First-principles data

With RPBE, we obtain for K substituting for Au at the Σ7 (321)[-111] symmetric tilt grain boundary in fcc Au (one K atom per 0.32 nm² of boundary, pulled along its normal at 0 K with the lateral lattice held, 44-site bicrystal 5.1 Å across at its narrowest with boundaries 12 Å apart, strain counted from the clean bicrystal's length, tension positive) (remark: not fully relaxed) a tensile stress at 21.75% strain of 3.2 GPa, a tensile stress at 22.5% strain of 3.2 GPa, a tensile stress at 24% strain of 3.0 GPa, a tensile stress at 27% strain of 2.9 GPa and a tensile stress at 30% strain of 3.1 GPa.